DFT results

According to HSE06, a pair made of a substitutional platinum impurity and interstitial carbon in diamond cubic Si (Fd-3m) (remark: Pt_Si–C_i(0) can rearrange into a lower defect; the host may rearrange around Pt_Si–C_i(0); Pt_Si–C_i can rearrange into a lower defect) has a pairing energy (positive = bound) for EF at midgap of 1.63 eV and a pairing energy (positive = bound) for neutral pair from neutral constituents of 1.63 eV. At the r2SCAN+rVV10 with HSE06 band edges level, As on S's site in Ga2TeS4 (I4/m) shows an unpaired electron count at charge +1 of 0.00, an unpaired electron count at charge 0 of 1 and an unpaired electron count at charge -1 of 0.00. At the r2SCAN with HSE06 band edges level, substitutional lithium on the zinc site in ZnAl2O4 spinel (remark: further charges may be stable) shows a ZPL position for electron capture by a center of charge 0 of 4.78 eV, a lattice reorganization energy λ (e⁻ capture, initial q = 0) of 1.39 eV, an average phonon energy ⟨ħω⟩ for electron trapping at a defect of charge 0 of 74 meV, a Huang–Rhys factor (lower bound) for electron capture in the 0 charge state of 18.8, a classical electron capture barrier ΔEb (initial charge 0) of 2.05 eV and an emission maximum assuming radiative electron capture by a center of charge 0 of 3.38 eV. At the r²SCAN level, the Ag(AsF6)F(001) surface (Pnma) (top layer 2 F, then F, As (out of AsF2), F, 2 F (out of AsF2) and F, from the bulk band edges) (remark: The electron affinity lies outside the usual range, so it may be wrong) shows an IP of 10.67 eV. At the HSE06 level, a pair made of substitutional copper on the gallium site and substitutional zinc on the gallium site in zinc-blende GaAs (remark: shallow levels aren't counted) shows a highest stable charge state of 0 e and a lowest stable q of -3 e. At the HSE06 level, the (110) surface of PdSe2O5 (C2/c) (ending in SeO over 2 O, from the bulk band edges) shows an IP of 6.20 eV. At the HSE06 level, a missing selenium atom in chalcopyrite AgInSe2 (I-42d) shows a transition level (2+/0) above Ev of 0.32 eV and a transition level (2+/0) below Ec of 0.61 eV. According to r2SCAN+rVV10 with HSE06 band edges, a lead-on-selenium antisite defect in rock-salt PbSe (Fm-3m) (remark: further charges may be stable) has a transition level (4+/0) above Ev of 0.28 eV, a transition level (4+/0) below Ec of 0.44 eV, an acceptor level (0/−) above Ev of 0.41 eV, an acceptor level (0/−) below Ec of 0.31 eV, a double acceptor level (−/2−) above Ev of 0.42 eV and a double acceptor level (−/2−) below Ec of 0.30 eV.